DFT results

We ran DFT-HSE06 on the point defect O_{i} in bixbyite In2O3 (Ia-3) (charge +1, spin 1/2, about C1 symmetry, nucleus: In with 6 O at 2.08 to 2.21 Å, 3.15 Å from the atom with the most spin) (remark: the isotropic part lacks core polarization) and found that its isotropic ¹¹⁵In hyperfine coupling a is -26.1 MHz and its axial ¹¹⁵In hyperfine coupling b (A∥ = a + 2b) is -0.36 MHz.